compound	symmetry	functional	remark	mixing enthalpy with respect to P3m1 YAlN2 and P3m1 YInN2 [meV per atom]
Y3Al2InN6	P3m1	DFT (PBE)	doubtful: it includes the strain energy of another functional's geometry	17.28